Simulation summary

Compound, Space group, System, Theory, Remark, "Log10 of the equilibrium pairing constant (the pairs' concentration over the product of the lone atoms', all per host atom, in dilute solution at 100 °C)", "Log10 of the equilibrium pairing constant (the pairs' concentration over the product of the lone atoms', all per host atom, in dilute solution at 400 °C)"
copper (Cu), Fm-3m, "pair of substitutional Al and Mn atoms on the Cu sublattice, supercell with 108 lattice sites", RPBE on rescaled r2SCAN geometries, "not checked against measurements; only an order of magnitude, with no vibrational entropy", 1.6, 1.6
aluminum (Al), Fm-3m, "Cu_Al-O_i pair, supercell with 108 lattice sites", PBEsol on rescaled r2SCAN geometries, "not checked against measurements; takes r2SCAN's k-mesh correction, which is too large for this functional; may not be converged with the k-mesh; only an order of magnitude, with no vibrational entropy", 1.9, 1.6